Calculated properties

Q: What does TASK give for the (100) surface of Ag8Sn3 (C2/m) (13.6 Å film)?
A: The workfunction is 3.78 eV.

Task: estimate the PBEsol result for the (100) monoclinic Pd4Cu3In2 surface (C2/m, monoclinic) (8.0 Å thick layer).
Answer: workfunction 4.54 eV

Task: estimate the PBEsol result for the (10-10) hR24-WB3 surface (4.5 Å thick layer).
Answer: workfunction 5.43 eV

Q: What does r2SCAN give for the (100) monoclinic MnPt2Cu6 surface (C2/m, monoclinic) (10.5 Å thick layer) (remark: not the ground state)?
A: The workfunction is 4.28 eV.

Task: estimate the HSEsol result for the (111) surface of Ni2As (Fm-3m) (15.6 Å film).
Answer: workfunction 4.86 eV

Q: What does PBEsol give for the (110) tetragonal Y4TaN5 surface (I4, tetragonal) (15.8 Å thick layer)?
A: The workfunction is 2.20 eV.

Task: estimate the r2SCAN result for the (11-20) hexagonal Zr2TiNbN4 surface (P-6m2, hexagonal) (4.6 Å thick layer).
Answer: workfunction 3.69 eV

Q: What does PBEsol give for a film with its surfaces parallel to the (100) planes of Y2IrSi2 (≈13-Å-thick layer, indices in the ordered crystal's lattice basis)?
A: The workfunction is 3.41 eV.

Q: What does PBEsol give for the (10-11) surface of alpha-Ti (P63/mmc) (11.0 Å film)?
A: The workfunction is 4.10 eV.
As measured, Ti (hcp, P63/mmc) has a work function of 4.33 eV.

Task: estimate the r2SCAN result for the (001) orthorhombic Au3Cu2 surface (Immm, orthorhombic) (15.0 Å thick layer).
Answer: workfunction 5.00 eV

Task: estimate the PBEsol result for the (0001) surface of Fe6ZrGe4 (R-3m) (6.6 Å film) (remark: not the ground state).
Answer: workfunction 5.04 eV

Task: estimate the HSE06 result for the (110) orthorhombic Ti2RuNiGe2 surface (Pmn21, orthorhombic) (9.7 Å thick layer).
Answer: workfunction 4.22 eV

Q: What does PBEsol give for the (110) surface of Ti2W (I4/mmm) (6.8 Å film)?
A: The workfunction is 4.68 eV.

Task: estimate the PBEsol result for the (001) surface of AuSn5P4 (I4/mmm) (13.8 Å film).
Answer: workfunction 4.09 eV

Task: estimate the BEEF-vdW result for the (010) monoclinic Sr4Ca3Au2 surface (C2/m, monoclinic) (8.3 Å thick layer).
Answer: workfunction 2.77 eV

Q: What does r2SCAN+rVV10 give for the (10-10) hexagonal NiZn2Al6 surface (P-62m, hexagonal) (17.9 Å thick layer)?
A: The workfunction is 4.55 eV.